| compound | case | theory | remark | average initial-state Ta 4f chemical shift from the mean binding energy in the electrode interior [eV] | lowest Ta 4f binding energy shift in the initial-state approximation, relative to the average binding energy in the electrode interior [eV] | Ta 4f ΔBE (initial state, max) vs. the electrode-interior average [eV] |
|---|---|---|---|---|---|---|
| amorphous Al<sub>2</sub>O<sub>3</sub> capacitor with TaN(001) electrodes and 4.8 excess O atoms per nm² | model's 28 Ta atoms bonded to six N in the electrode in a stack | PBEsol on r2SCAN geometries | atoms' shifts narrowly missed their lab check; one small model of the interface; the stack has a lower, rebuilt form | -0.02 | -0.32 | 0.48 |
| amorphous SiO2 between TaN(001) electrodes with 4.0 more O per nm² | model's 10 Ta atoms bonded to six N and one Ta in the electrode in a stack | PBEsol on r2SCAN geometries | atoms' shifts narrowly missed their lab check; one small model of the interface | -0.25 | -0.35 | -0.16 |